We ran DFT (r2SCAN) on a (01-12)-oriented La12Ag3InGe4S28 surface (space group P3, no. 143) (remark: perhaps lowered by a distortion) and found that its specific surface energy is 0.6 J/m².
We ran DFT (r2SCAN) on a (411)-oriented YMg16Al12 surface (space group I-43m, no. 217) and found that its specific surface energy is 0.8 J/m².
When the (111) surface of HfNiSi2 (space group P4/nmm) (no spin) is calculated with DFT (r2SCAN), the specific surface energy is 1.8 J/m².
When a (10-1)-oriented Pb4Sn11WTe16 surface (space group I4/mmm, no. 139) is calculated with r2SCAN+rVV10, the specific surface energy is 0.4 J/m².
When a (021)-oriented La2Ni9Al surface (space group Cmmm, no. 65) is calculated with DFT (r2SCAN), the specific surface energy is 1.8 J/m².
We ran DFT (r2SCAN) on a (116)-oriented Hg4CdSe5 surface (space group I-4m2, no. 119) and found that its specific surface energy is 0.2 J/m².
When the (103) surface of YFe2B2 (space group I4/mmm) is calculated with DFT (r2SCAN), the specific surface energy is 2.0 J/m².
When a (100)-oriented FePd6Au surface (space group Fm-3m, no. 225) is calculated with DFT (r2SCAN), the specific surface energy is 1.6 J/m².